First-principles data

NiAs-type scandium monotelluride (NiAs-type input structure) was studied in DFT (PBE), where its volume per atom equals 26 Å^3/atom.